Q: What does PBE give for InAlPAs (Pmm2)?
A: The mass per unit volume is 4.141 g/cm^3, the ⟨dNN⟩ is 2.476 Å, the lattice parameter a is 4.106 Å, the length of lattice vector b is 4.136 Å, the c lattice constant is 5.849 Å and the mean Al-site bond distance (CN = 4) is 2.453 Å.

Q: What does PBE give for In2GaAlN4 (Pc) (+0.8% biaxial strain in the (001) plane)?
A: The volume per atom is 13.7 Å^3/atom.

Task: estimate the rev-vdW-DF2 result for trigonal Ga3B3N4P2 (P3m1, trigonal) (at 6 GPa).
Answer: volume per atom 10.8 Å^3/atom

Task: estimate the PBEsol result for hexagonal ScP (P63/mmc, hexagonal) (remark: without LO-TO splitting).
Answer: highest optical phonon frequency at Γ 361 cm^-1

Task: estimate the PBE result for tetragonal Pb2HfZrO6 (P4mm, tetragonal) (+2% biaxial strain in the (100) plane, other dimensions held) (remark: doubtful).
Answer: directional harmonic mean hole mass ⟨1/mh*⟩⁻¹ 0.658 m₀

Task: estimate the r2SCAN result for 4H-Si.
Answer: polycrystalline shear modulus in the Voigt-Reuss-Hill approximation 68.80 GPa, aggregate Young's modulus Y (VRH) 167.1 GPa, elastic stiffness constant C11 198.1 GPa, elastic stiffness constant C12 54.57 GPa and elastic stiffness constant C13 38.55 GPa
In experiments on Si (diamond cubic, Fd-3m), the shear modulus is 63.7 GPa (300 K, square root of c44(c11-c12)/2 from single-crystal constants). In experiments on Si (phase not stated), the Young's modulus is 165 GPa (melt-infiltrated phase in SiC/SiC composite matrix, nanoindentation).

Q: What does r2SCAN+rVV10 give for orthorhombic ordered W0.25Mo0.75Te2 (Pmm2, orthorhombic) (+1% biaxial strain in the (010) plane)?
A: The strain energy is 2.398 meV per atom and the average of the two in-plane principal stresses (tension taken as positive) is 1.507 GPa.

Task: estimate the GFN1-xTB (tight binding) result for TiS2 (P-3m1) (+2% biaxial strain in the (0001) plane) (remark: doubtful: it relaxed to a cell whose proportions differ from the given one's by over 8%).
Answer: electronic DOS in a window of about ±0.2 eV centered on the Fermi energy 0.426 states/eV per atom, mean magnitude of the group velocity on the Fermi surface 0.978 10⁵ m/s, strain energy 5.800 meV per atom and average of the two in-plane principal stresses (tension taken as positive) 2.355 GPa

Q: What does EAM (force field) give for Ag3Pt (Pm-3m) (+0.75% biaxial strain in the (001) plane)?
A: The strain energy is 0.654 meV per atom and the average of the two in-plane principal stresses (tension taken as positive) is 0.856 GPa.

Task: estimate the LDA (VWN) result for TaWTe4 (P-6m2).
Answer: electronic DOS in a window of about ±0.2 eV centered on the Fermi energy 0.542 states/eV per atom

Task: estimate the LAK result for NaCl-type NaBr (-1.2% biaxial strain in the (001) plane).
Answer: directional harmonic mean hole mass ⟨1/mh*⟩⁻¹ 1.014 m₀, strain energy 1.757 meV per atom and average of the two in-plane principal stresses (tension taken as positive) -0.859 GPa

Q: What does PBEsol give for trigonal K3Sb2Cl9 (P321, trigonal)?
A: The volume per atom is 32.0 Å^3/atom.